DFT results

NaLi₂Cu₂S₃ [#164] was studied in r2SCAN+rVV10, where its atomic volume equals 16.9 Å3/atom.
Within DFT (r2SCAN), rocksalt thorium nitride [#225] is found to have a ΔHf of -1.73 eV/atom. When ThN (Fm-3m) is measured, the formation enthalpy is -93.5 kcal/mol (single crystal, 298 K).
Ba₄BeO₃Te₂ [#194] was studied in DD-r2SCANH with spin-orbit coupling, where its Eg^dir − Eg (DD-r2SCANH) equals 0.16 eV.
Pt₃CuAl₈ [#139] was studied in r2SCAN, for the best-conducting or the mean polarisation, where its lowest plasmon energy for the electric field along the most conductive direction or averaged over directions equals 2.87 eV.
Within DFT (r2SCAN), Sn₂WO₅ [#12] is found to have a net magnetization of 0.00 μB per atom.
CaZnAsF [R-3m] was studied in r2SCAN+rVV10, where its ρ_calc equals 4.61 g/cm³, its decomposition energy (negative if stable) equals 51 meV per atom and its cohesive energy Ec equals 4.02 eV/atom.
CdAlCl4 [P-3] was studied in DFT (r2SCAN), where its ρ_calc equals 2.68 g/cm³ and its cohesive energy Ec equals 3.19 eV/atom.
Na₃AlP₂ [#72] (temperature: 300) was studied in DFT (r2SCAN), where its LTC in the direction of easiest heat flow at 300 K from the phonon Boltzmann equation at the r2SCAN level equals 1.99 W/m-K, its lattice thermal conductivity along the least conductive direction at 300 K (BTE, r2SCAN) equals 1.31 W/m-K, its r2SCAN Boltzmann-transport lattice thermal conductivity anisotropy (highest/lowest direction) at 300 K equals 1.52, its isotopically pure average lattice thermal conductivity at 300 K (r2SCAN, BTE) equals 1.57 W/m-K, its average phonon linewidth-to-frequency ratio at 300 K from the Boltzmann transport equation with r2SCAN equals 4.6 % and its relative coherence contribution to the lattice thermal conductivity at 300 K (BTE, r2SCAN) equals 21 %.